rhombohedral ZrSi2N4 [R3m], biaxial ε_∥ = +1.2%, (0001) plane by PBEsol => static ε_r 29.1
Cd2SSe [R3m] by PBEsol (remark: doubtful) => static ε_r 10.9
wurtzite zinc monosulfide [P63mc], biaxial ε_∥ = +0.75%, (10-10) plane by PBEsol => static ε_r 9.0 [experiment: unstrained ZnS (phase not stated): static permittivity 8.7]
Mg2CdZnO4 [Pm], -1% biaxial strain in the (001) plane by PBEsol (remark: doubtful) => static ε_r 8.1
trigonal InAl2P3 [P3m1] by r2SCAN => static ε_r 10.4
rhombohedral yttrium monoaluminate [R-3c] by r2SCAN => static ε_r 43.3 [experiment: YAlO3 (phase not stated): static permittivity 16 (77 K, at 10 GHz)]
3C-carborundum, at 6 GPa by PBEsol+D3(BJ) => static ε_r 10.2 [experiment: SiC (3C, F-43m) at ambient pressure: static permittivity 10]
HfO2 [P42/nmc], +1% biaxial strain in the (001) plane by PBEsol (remark: doubtful) => static ε_r 120.7 [experiment: unstrained HfO2 (phase not stated): static permittivity 24]
tetragonal ordered Hf0.5Zr0.5O2 [P-4m2] by PBE (remark: doubtful) => static ε_r 137.8 [experiment: Hf0.5Zr0.5O2 (alloy, Pca21): static permittivity 36 (10 nm film, 1 kHz, zero bias, oxygen-rich (10 s ozone dose), ferroelectric, small-signal capacitance)]
BaSnS2 [P21/c], -1% uniaxial strain along [010] by r2SCAN => static ε_r 14.7
rocksalt rubidium fluoride by LDA => static ε_r 6.1 [experiment: static permittivity 6.5 (table mostly at 300 K)]
wurtzite GaP [P63mc], +1% biaxial strain in the (0001) plane by PBE (remark: doubtful) => static ε_r 12.8 [experiment: unstrained GaP (zincblende, F-43m): static permittivity 11.1 (298 K)]
rocksalt rubidium iodide [Fm-3m] by PBEsol => static ε_r 5.3 [experiment: static permittivity 5 (NaCl type)]
monoclinic anhydrous lithium hydroxide [P21/m] by PBE+D3(BJ) => static ε_r 17.9
cubic barium zirconium oxide [Pm-3m], at 3 GPa by PBE (remark: doubtful) => static ε_r 68.3 [experiment: BaZrO3 (Pm-3m) at ambient pressure: static permittivity 43 (ceramic, at 1 MHz)]
C [Fd-3m], -1% biaxial strain in the (111) plane by PBEsol => static ε_r 5.8 [experiment: unstrained C (cubic, Fd-3m): static permittivity 5.7]
cubic ordered Mg0.5Cd0.5Ga2O4 [F-43m] by PBE => static ε_r 11.4
trigonal MgIn2HfO6 [P-3m1] by r2SCAN => static ε_r 18.9
GaAlN2 [P3m1] by PBEsol => static ε_r 9.4
MgZnO2 [R3m], -2.4% biaxial strain in the (0001) plane by PBEsol => static ε_r 7.2
Sc3InGa2N6 [P3m1], -2.4% biaxial strain in the (0001) plane by PBEsol => static ε_r 39.0
willemite-II trisilicon tetranitride, biaxial ε_∥ = -1%, (001) plane by PBEsol => static ε_r 9.5 [experiment: unstrained Si3N4 (phase not stated): static permittivity 7.6 (commercial sintered ceramic (IRBAS))]
trigonal ordered Mg0.25Zn0.75O [P3m1], (0001) biaxial strain, ε_∥ = +2%, ε_⊥ = 0 by PBEsol (remark: doubtful) => static ε_r 9.7
CaF2 [Fm-3m], +4.5% shear strain between [001] and [110] by PBEsol => static ε_r 8.1 [experiment: unstrained CaF2 (fluorite, Fm-3m): static permittivity 6.92 (static or low frequency)]